formula & theory & remark & standard deviation over sites of the effective correlation energy U [eV] \\
\hline
single N-for-O substitution in a low-density model of amorphous InGaZnO4 at 5.53 g/cm³ & hybrid DFT (HSE06) & a learned potential made the glass; not checked against measurements, and a related check on crystals missed; a single hole may be bound too weakly & 0.72 \\
N-doped amorphous In-Ga-O (one N_O, In:Ga = 1:2) & DD-PBE0 & a learned potential made the glass; not checked against measurements, and a related check on crystals missed; a single hole may be bound too weakly & 1.03 \\
nitrogen incorporated in place of oxygen in an amorphous oxide of In, Ga and Zn in the atomic ratio 4:1:1 & HISS & a learned potential made the glass; not checked against measurements, and a related check on crystals missed; a single hole may be bound too weakly & 0.78 \\
O_i defect in amorphous In-Ga-Zn oxide, cation ratio In:Ga:Zn = 1:3:2 & HSE06 (relaxed in HSE06) & a learned potential made the glass; not checked against measurements, and a related check on crystals missed & 0.29 \\
N-doped amorphous In-Ga-O (one N_O, In:Ga = 2:1) & DFT (r2SCAN) & a learned potential made the glass; not checked against measurements, and a related check on crystals missed; a single hole may be bound too weakly & 0.55 \\
N-doped amorphous In-Zn-O (one N_O, In:Zn = 5:1) & HISS & a learned potential made the glass; not checked against measurements, and a related check on crystals missed; a single hole may be bound too weakly & 0.67 \\